DFT results

Within r²SCAN+rVV10, orthorhombic rubidium sodium palladium antimonide (RbNaPdSb<sub>2</sub>) [Cmcm] is found to have a volume of 30.2 Å³ per atom. monoclinic thallous tungstate [C2] was studied in HSE, where its theoretical band gap equals 4.27 eV. Within r²SCAN, a F interstitial (F<sub>i</sub>) in hexagonal gadolinium yttrium oxide (GdYO<sub>2</sub>) [P6<sub>3</sub>/mmc] (remark: with one O atom pushed out of its site) is found to have a volume that one added F atom takes up of 8.6 Å³. Within r²SCAN+rVV10, a (100) slab of orthorhombic BaCu<sub>2</sub>Al<sub>3</sub> intermetallic [Cmcm] is found to have a surface energy of 1.17 J/m². A (110) slab of triclinic bismuth oxide (Bi<sub>4</sub>O<sub>7</sub>) [P-1] was studied in r²SCAN+rVV10, where its semilocal electron affinity equals 3.40 eV and its semilocal ionisation energy equals 4.90 eV. hexagonal ScZr intermetallic [P-6m2] was studied in GGA-PBEsol, where its bulk modulus equals 79 GPa. Within r²SCAN, hollandite-type KAlTi<sub>3</sub>O<sub>8</sub> [Cm] is found to have a magnetic moment of 0.00 μB per atom. Ag2P3 [C2/m] was studied in r²SCAN, where its electronic permittivity by r2SCAN equals 12.49. Within r²SCAN+rVV10, monoclinic Li<sub>2</sub>B<sub>2</sub>Se<sub>5</sub> [C2/c] is found to have a density of 4.34 g/cm³, an energy above competing phases of -26 meV/atom and a cohesive energy of 3.88 eV/atom. SnMoO4 [I41md] was studied in r²SCAN, where its volume equals 11.8 Å³ per atom. Within HSE, tetragonal GeSi<sub>3</sub> [P-4m2] is found to have a theoretical band gap of 0.92 eV. Within r²SCAN, hexagonal pentatantalum trisilicide [P-62m] (no spin) is found to have a density of 12.89 g/cm³, a cohesive energy of 7.27 eV/atom and a states at Fermi level of 0.58 per eV per atom. Experimentally, Ta5Si3 (I4/mcm) has a density of 13.06 g/cm³ (X-ray).